We ran r2SCAN meta-GGA on the vanadium nitride V₁₆N₁₇ [P-6m2] and found that its net magnetic moment μ is 0.00 Bohr magnetons per atom.

When YLF (YLiF₄) is calculated with r2SCAN+rVV10, the net magnetic moment μ is 0.00 Bohr magnetons per atom.

We ran r2SCAN meta-GGA on Sc₂Ge₂O₇ [C2/c] and found that its net magnetic moment μ is 0.00 Bohr magnetons per atom.

When double perovskite Ca₃TeO₆ is calculated with r2SCAN+rVV10, the net magnetic moment μ is 0.00 Bohr magnetons per atom.

When the titanium platinum zinc silicide Ti₇Pt₈ZnSi₈ [F-43m] is calculated with r2SCAN meta-GGA, the net magnetic moment μ is 0.00 Bohr magnetons per atom.

We ran r2SCAN meta-GGA on NbTi₄ZrNaSi₁₀As₂ [Pmm2] and found that its net magnetic moment μ is 0.00 Bohr magnetons per atom.

When RuSeS [Pmn2₁] is calculated with r2SCAN meta-GGA, the net magnetic moment μ is 0.00 Bohr magnetons per atom.

We ran SCAN on the lanthanum manganese silicide LaMnSi₃ [I4mm] and found that its net magnetic moment μ is 0.00 Bohr magnetons per atom.

We ran r2SCAN meta-GGA on the praseodymium ruthenium silicide PrRuSi [P4/nmm] (remark: 4f moments left out) and found that its net magnetic moment μ is 0.00 Bohr magnetons per atom.

When the aluminum nitride AlN [P4/nmm] is calculated with r2SCAN+rVV10, the net magnetic moment μ is 0.00 Bohr magnetons per atom.

When the strontium cobalt ruthenium oxide Sr₂CoRuO₆ [C2/m] is calculated with r2SCAN meta-GGA, the net magnetic moment μ is 0.00 Bohr magnetons per atom.

We ran r2SCAN meta-GGA on CaZr(PO4)2 [Pnma] and found that its net magnetic moment μ is 0.00 Bohr magnetons per atom.